Simulation summary

With r²SCAN+D3(BJ)-ATM, we obtain for a neutral missing Al atom (VAl) (site 3 of 4) in monoclinic Al<sub>2</sub>AsIn<sub>2</sub>N<sub>3</sub> in Pm (32-atom cell, chemical potentials of the pure elements) a defect formation energy of 5.83 eV.

With DFT-r2SCAN, we obtain for a neutral missing Zn atom (VZn) in rhombohedral Mg<sub>4</sub>O<sub>7</sub>Zn<sub>3</sub> in R3 (28-atom cell, chemical potentials of the pure elements) a defect formation energy of 5.13 eV.

Calculations on the neutral Ba self-interstitial (Ba<sub>i</sub>) in hexagonal Al<sub>5</sub>Ba<sub>4</sub>CaSn in P-6m2 (33-atom cell, chemical potentials of the pure elements) with DFT-r2SCAN yield a defect formation energy of 2.30 eV.

With r²SCAN+D3(BJ)-ATM, we obtain for a neutral missing Ti atom (VTi) (site 1 of 2) in tetragonal ordered Zr<sub>0.25</sub>Ti<sub>0.75</sub>O<sub>2</sub> in P-4m2 (48-atom cell, chemical potentials of the pure elements) (remark: doubtful: the cell isn't fully relaxed) a defect formation energy of 16.90 eV.

With DFT-PBEsol, we obtain for a neutral Si vacancy (site 2 of 8) in SiGe in R3m (48-atom cell, Si-rich) (remark: doubtful) a defect formation energy of 2.56 eV.

Calculations on a neutral Te-on-Pb antisite (site 2 of 4) in Pb7SeTe6 in I4/mmm (28-atom cell, from the pure elements) with AM05 (remark: doubtful: it includes the strain energy of another functional's geometry) yield a defect formation energy of 1.32 eV.

Calculations on neutral interstitial Li (Li<sub>i</sub>) in triclinic F<sub>6</sub>InPt in P-1 (32-atom cell, chemical potentials of the pure elements) with DFT-PBEsol yield a defect formation energy of -3.27 eV.

With DFT-r2SCAN, we obtain for a neutral Zr vacancy (next to 1 B and 5 N) in Zr5BN4 in I4/m (30-atom cell, from the pure elements) a defect formation energy of 4.32 eV.

Calculations on a neutral missing Ta atom (VTa) (next to 1 Pd and 13 Ta) in tetragonal PdTa<sub>2</sub> in P4/nmm (Ta-rich environment, 24 atoms per supercell) with PET-OMAD-S (machine-learned potential) yield a defect formation energy of 3.33 eV.

With vdW-DF2, we obtain for neutral antisite Zn on the Cu sublattice (ZnCu) in cubic CuMgScZn in F-43m (32-atom cell, chemical potentials of the pure elements) (remark: doubtful: it includes the strain energy of another functional's geometry) a defect formation energy of -0.20 eV.

Calculations on a neutral missing Si atom (VSi) (next to 5 Si, 4 Ti and 1 W) in orthorhombic Si<sub>8</sub>Ti<sub>3</sub>W in C222 (24-atom cell, chemical potentials of the pure elements) with DFT-r2SCAN yield a defect formation energy of 1.88 eV.

With DFT-HSE06, we obtain for neutral antisite Ru on the Lu sublattice (RuLu) in cubic Ge<sub>6</sub>Lu<sub>4</sub>Ru<sub>7</sub> in Im-3m (34-atom cell, chemical potentials of the pure elements) (remark: doubtful: it includes the strain energy of another functional's geometry) a defect formation energy of 3.29 eV.